Computed values

HP1-SiS2, -2.4% uniaxial strain parallel to [001] / MACE-MPA-0+D3(BJ) (machine-learned potential) / energy relative to the unstrained cell 2.878 meV/atom / uniaxial stress, positive in tension -1.606 GPa